Calculated properties

compound; space group; case; theory; remark; result
NH3 adsorbed on bare Cu(111); -; coverage 1.14 per nm², intact; r2SCAN+rVV10; -; "slab deformation energy 0.07 eV; energy cost of distorting the adsorbate from its free geometry to its adsorbed geometry 0.01 eV; interaction energy of the deformed adsorbate and surface -0.89 eV; change in nonlocal dispersion energy on adsorption -0.16 eV; change in zero-point energy upon adsorption 0.09 eV; highest adsorbate harmonic frequency 3556 1/cm"
otherwise H-passivated (110) surface of Si; -; band of the bend of SiH bonded to three Si (4 modes per cell) at the reacting site after the step SiH2Cl2(g) → SiH2Cl* + Cl* (at two bonded surface atoms (bare Si and bare Si)), 1.3 nm² supercell; rev-vdW-DF2; "not checked against measurements; the product may have lower forms"; absolute IR intensity A per cell (E-field perpendicular to the surface) 2.5 km/mol
the reaction Ti(N(CH3)2)2Cl2* + AlH(CH3)2* → Ti(N(CH3)2)2Cl* + AlH(CH3)2Cl* on Al-terminated Al3Ti(110); -; -; optB88-vdW//rev-vdW-DF2; this method puts whole depositions too far uphill; ΔE_rxn (species adsorbed separately) 0.04 eV
a-InGaZnO4 (cooling rate 3 K/ps); -; 24 In atoms, melt-quench model no. 4, without defects; r2SCAN with semicore states; "such values missed their lab check, which had only other elements; a learned potential made the glass"; "avg. ¹¹⁵In QCC magnitude (C_Q, all sites) 230 MHz; mean absolute value of C_Q (e²qQ/h) for ¹¹⁵In in the 4 InO5 polyhedra 267 MHz; mean absolute value of C_Q (e²qQ/h) for ¹¹⁵In in the 20 InO6 polyhedra 222 MHz"
isolated neutral Be–Ne atom pair; -; head-on impact, CM-frame energies, lowest electronic state obtained; scalar-relativistic Hartree-Fock; not checked against measurements; "distance of closest approach at 1000 eV 0.1995 Å; distance of closest approach at 3000 eV 0.1052 Å"
3C-SiC; F-43m; vanadium (V, which isn't a vacancy) on Si's site; DD-RSH-CAM; "a lower state may be missing; a further charge may be stable; this method missed its lab check"; "q_max (stable charge states) 1 e; lowest charge state that is stable -1 e"
TS of the ligand exchange BBr3(g) + SiH3N(CH3)2(g) → BBr2N(CH3)2(g) + SiH3Br(g); -; singlet pathway; ωB97X-D3(BJ); -; "distance between the Si and Br atoms of the bond being made 2.35 Å; MBO of the forming Si–Br bond 0.85"
wurtzite Al0.75Sc0.25N with La on 16.7% of the cation sites; -; (0001) film at +1% biaxial strain, one quasi-random Al28Sc12La8N48 cell, uniform polarization reversal through the layered hexagonal structure; GGA-PBEsol; not checked against measurements; "polarization reversal barrier 225.7 meV per formula unit; ΔE(reversed − initial), same dopant site occupancy -5.2 meV per formula unit; half the switched polarization along c 96.6 μC cm⁻²"